1. silver nitrite in Imm2: r²SCAN + SOC r2SCAN gap with the coupling 1.35 eV
2. Cs3AgHg2Cl8 in P-3m1: r²SCAN + SOC r2SCAN gap with the coupling 1.81 eV
3. Li2TlVSe4 in I-42m: r²SCAN + SOC r2SCAN gap with the coupling 0.85 eV
4. Rb4AgAuBi2 in C2/m: r²SCAN + SOC r2SCAN gap with the coupling 1.00 eV
5. Cs2TlSbF6 in R3: r²SCAN + SOC r2SCAN gap with the coupling 3.82 eV
6. LaBiO4 in I4_1/a: r²SCAN + SOC r2SCAN gap with the coupling 1.66 eV
7. C16H16N2 in P21/c: r²SCAN + SOC r2SCAN gap with the coupling 2.46 eV
8. MgIn2SnBr6 in R3: r²SCAN + SOC r2SCAN gap with the coupling 2.94 eV
9. Bi2Se2S in R3m: r²SCAN + SOC r2SCAN gap with the coupling 0.22 eV
10. KGaP4O12 in C2/m: r²SCAN + SOC r2SCAN gap with the coupling 5.64 eV
11. HgGa4Sb4Te in R3m: r²SCAN + SOC r2SCAN gap with the coupling 0.00 eV
12. Ca6N3ICl2 in P-3m1: r²SCAN + SOC r2SCAN gap with the coupling 2.43 eV
13. Sr3Ca5Te8 in R-3m: r²SCAN + SOC r2SCAN gap with the coupling 1.70 eV
14. H3PO3 in Pna21: r²SCAN + SOC r2SCAN gap with the coupling 7.86 eV
15. La2NbO5 in I4/m: r²SCAN + SOC r2SCAN gap with the coupling 2.00 eV
16. TlPaWO6 in Imma: r²SCAN + SOC r2SCAN gap with the coupling 2.30 eV
17. NaBaGaS3 in Pnma: r²SCAN + SOC r2SCAN gap with the coupling 2.98 eV
18. LaPtO3 in C2/m: r²SCAN + SOC r2SCAN gap with the coupling 1.21 eV
19. RbBeSnCl5 in C2/c: r²SCAN + SOC r2SCAN gap with the coupling 2.96 eV
20. ZrBr2Cl2 in P2/c: r²SCAN + SOC r2SCAN gap with the coupling 3.26 eV
21. C4H5O2N3 in P2_1: r²SCAN + SOC r2SCAN gap with the coupling 3.84 eV
22. Sn2O(CO3) in P2_12_12_1: r²SCAN + SOC r2SCAN gap with the coupling 3.50 eV
23. potassium hydride in Fm-3m: r²SCAN + SOC r2SCAN gap with the coupling 3.88 eV
24. Na2LiLaCl6 in R3: r²SCAN + SOC r2SCAN gap with the coupling 5.11 eV
25. LaHfNbO6 in P-31c: r²SCAN + SOC r2SCAN gap with the coupling 4.26 eV
26. In7AlSb8 in F-43m: r²SCAN + SOC r2SCAN gap with the coupling 0.13 eV
27. NbSeCl3 in P2/c: r²SCAN + SOC r2SCAN gap with the coupling 1.03 eV
28. C7H10BrNO4S in P-1: r²SCAN + SOC r2SCAN gap with the coupling 4.18 eV
29. C8H10N2O3 in Cc: r²SCAN + SOC r2SCAN gap with the coupling 2.83 eV
30. Cs2NaInI6 in Fm-3m: r²SCAN + SOC r2SCAN gap with the coupling 0.94 eV
31. Ra2CuO2Cl in R-3m: r²SCAN + SOC r2SCAN gap with the coupling 2.31 eV
32. Tl2SeS4 in C2/m: r²SCAN + SOC r2SCAN gap with the coupling 0.53 eV